{"formula": "AgPS", "sg": "No. 62", "case": "+1.2% equibiaxial strain in (001)", "xc": "SG4", "atomic volume [A^3/atom]": 20}
{"formula": "KAuTe2", "sg": "P4/mbm", "xc": "r2SCAN", "remark": "doubtful", "hole effective mass (harmonic mean over directions) [m₀]": 1.169}
{"formula": "RhPd3", "sg": "I4/mmm", "xc": "LDA+SOC", "near-Fermi-level density of states (DOS, window half-width ≈ 0.2 eV) [states/eV per atom]": 1.972, "max. atomic spin moment m_s [Bohr magnetons]": 0.499, "largest single-atom μ_orb (magnitude) [Bohr magnetons]": 0.031}
{"formula": "Hf3Fe2Ni", "sg": "No. 123", "case": "[100] axis strained uniaxially by +3%", "xc": "r2SCAN", "lowest optical-branch frequency at the BZ center (negative for an imaginary mode) [1/cm]": 65.57}
{"formula": "CdZnSeTe", "sg": "No. 24", "xc": "r2SCAN+D3(BJ)-ATM", "calculated smallest direct gap [eV]": 1.194}
{"formula": "Al4Sb3As", "sg": "No. 166", "xc": "LDA", "atomic volume [A^3/atom]": 21}
{"formula": "AuMg5", "sg": "No. 189", "xc": "HISS+SOC", "calculated bandgap energy [eV]": 0.0}
{"formula": "Pb4Se3Te", "sg": "No. 160", "xc": "HSE06", "calculated smallest direct gap [eV]": 1.763}
{"formula": "MgScTi2N", "sg": "No. 123", "xc": "MS-PBEl", "ΔE_f [eV per atom]": -0.7}
{"formula": "InGaSSe", "sg": "P63mc", "xc": "MACE-MPA-0+D3(BJ) (machine-learned potential)", "lowest optical-branch frequency at the BZ center (negative for an imaginary mode) [1/cm]": 20.21}
{"formula": "K3Au3H4F2", "sg": "No. 8", "xc": "r2SCAN", "B_0 [GPa]": 11}
{"formula": "InAlSb2", "sg": "No. 115", "xc": "MS0", "atomic volume [A^3/atom]": 32}
{"formula": "ScYAlN3", "sg": "No. 164", "xc": "r2SCAN", "ΔE_f [eV per atom]": -1.7}
{"formula": "NbMo7", "sg": "No. 229", "xc": "r2SCAN", "density ρ [g/cm³]": 9.988, "mean NN distance [angstrom]": 2.743, "length of lattice vector a [angstrom]": 6.335, "average distance from the Nb site to its 8 nearest neighbors [angstrom]": 2.743}
{"formula": "Cd2Zn3Se3Te2", "sg": "No. 160", "case": "-0.5% equibiaxial strain in (11-20)", "xc": "PET-OMat-S (machine-learned potential)", "atomic volume [A^3/atom]": 28}
{"formula": "TlHF2", "sg": "No. 166", "case": "[0001] axis strained uniaxially by -1%", "xc": "HSE06", "calculated smallest direct gap [eV]": 5.585}